AlHCp adsorbed on Al/Ir-terminated IrAl(110); rev-vdW-DF2; minimum adsorbate–surface Al–Ir distance 2.54 Å; shortest Al(adsorbate)–Al(surface) bond length 2.57 Å; minimum adsorbate–surface C–Ir distance 2.22 Å; minimum adsorbate–surface C–Al distance 2.27 Å; d_max(C-C) within the adsorbate 1.52 Å; internal Al-C bond length of the adsorbate 2.22 Å